DFT results

formula; symmetry; case; theory; lowest optical phonon frequency at Γ (imaginary shown as negative) [cm^-1]
InBi; P4/nmm; -; PBEsol; 40.15
Al3 As2 P1; No. 119; (110)-plane biaxial strain: +1.6%; GFN1-xTB (tight binding); 62.03